ScAl$_2$BN$_4$ [#10] by PET-OMat-S (machine-learned potential) => volume 8.9 Å³ per atom
CaMgNiGa$_2$ [#123], at 6 GPa by OFR2 => volume 18.0 Å³ per atom